Formula  Symmetry  Case  Method  Remark  Result
CoLaH6  R-3m  Zr at the La position (Zr_La), 1 in 4  PBEsol  -  computed largest energy gap near the Fermi level 1.190 eV; computed highest occupied to lowest unoccupied eigenvalue gap 0.000 eV
BaTeS3  Pnma  -  HSE06  -  computed largest energy gap near the Fermi level 2.769 eV; computed highest occupied to lowest unoccupied eigenvalue gap 2.769 eV
B3 BeSe  -  Sn at the Se position (Sn_Se), 1 in 27  PBEsol  doubtful: the moment doesn't fit the electron count, so bands are partly filled on this k-mesh  total spin moment ms of the cell 1.778 Bohr magnetons; maximum site-projected spin moment 0.291 Bohr magnetons
Zn2AgCa2P3  P6_3/mmc  Ge at the P position (Ge_P) (4-fold site), 1 in 18  HSE06  -  ΔE_sub 1.43 eV
Zn2OSe  I-42d  As substituting for Se, 1 in 8  PET-OMat-S+D3(BJ) (machine-learned potential)  -  ΔE_sub 1.91 eV
AlIn4P4Sb(11-20)  Cm  4.2 Å film  PBEsol  -  electron affinity (EA) 3.71 eV
TiBaO3  C222_1  Co at the Ti position (Co_Ti) (site 1 of 2), 1 in 6  MVS  doubtful: the moment doesn't fit the electron count, so bands are partly filled on this k-mesh  total spin moment ms of the cell 1.509 Bohr magnetons; maximum site-projected spin moment 1.592 Bohr magnetons
Ti2LaCaO6  R32  neutral Ca-on-La antisite (Ca_La), 40-atom cell, from the pure elements  r²SCAN  doubtful: it includes the strain energy of another functional's geometry  formation energy E_f 0.38 eV
HgAg2GeSe3Te  Cm  -  PBEsol  -  ΔHf -0.14 eV per atom
Co2LaP2  P4/nmm  -  PBEsol  -  V/N 14.5 Å3/atom
RhSc6Te2  P31m  neutral Sc-on-Te antisite (Sc_Te), 27-atom cell  WC  -  DOS near EF (about ±0.4 eV) 1.044 states/eV per atom
rutile GeO2  P4_2/mnm  Au at the Ge position (Au_Ge), 1 in 16  HSE06  -  a-axis length 4.448 Å; c-axis length 2.874 Å; relative change in mean atomic volume 2.184 %
Ga2In3As5(100)  C2  18.7 Å film  r²SCAN  -  valence band maximum below the vacuum level 4.63 eV
Ni6Ti5Mg  C2/m  neutral Mg-on-Ti antisite (Mg_Ti) (site 3 of 3), 24-atom cell, from the pure elements  PBEsol  -  formation energy E_f -0.08 eV
Zn2Ag2CaBa  P-3m1  -  r²SCAN  -  DOS near EF (about ±0.2 eV) 0.604 states/eV per atom
W3NbS5Se3  P3m1  neutral S vacancy (V_S) (site 2 of 5), 36-atom cell, from the pure elements  GAM  doubtful: it includes the strain energy of another functional's geometry  formation energy E_f 2.74 eV
TaNi6Zn  P-6m2  neutral Zn-on-Ni antisite (site 1 of 2), 24-atom cell  r²SCAN  doubtful: the average over energy may be far from the value at the Fermi level itself, and can even change the other way  DOS near EF (about ±0.4 eV) 0.569 states/eV per atom
RhSr3N3(0001)  P6_3/m  13.1 Å film  PBEsol  -  computed band-gap energy 0.00 eV
CdNiF6  R-3  Ag at the Cd position (Ag_Cd), 1 in 4  r²SCAN  -  589 nm extinction coefficient 0.750; real part of the complex refractive index at 193 nm 0.628; 193 nm extinction coefficient 0.552
PdNbGe  P-62m  neutral Nb-on-Pd antisite (Nb_Pd), 27-atom cell, from the pure elements  r²SCAN  -  formation energy E_f -0.20 eV
chalcopyrite CuGaS2  I-42d  -  r²SCAN  -  optical transition energy (median) 5.787 eV
ZrS2  R-3m  sheet, 3 layers  r2SCAN+D3(BJ)  -  electron affinity (EA) 5.39 eV
Ti2N2O  Cmc2_1  -  PBEsol  -  elastic Debye temperature θD 415.3 K
Sc2VNi9  P4/mmm  W substituting for V, 1 in 4  r2SCAN+rVV10  -  DOS near EF (about ±0.4 eV) 0.593 states/eV per atom